## theta-Al2O3 (C2/m, No. 12), hafnium–magnesium defect pair (HfAl–MgAl), charge +1, spin 1/2, on the Al site with 6 O at a mean 1.93 Å and the Al site with 6 O at a mean 1.93 Å, about C1 symmetry, nucleus: O with 3 Al at 1.77 to 1.87 Å, 2.6 Å from the atom with the most spin
hybrid DFT (HSE06) results
remark: HSE06, which gave the structure, may spread the hole too far
local p-channel spin population (PAW-sphere projection): 0.062 electrons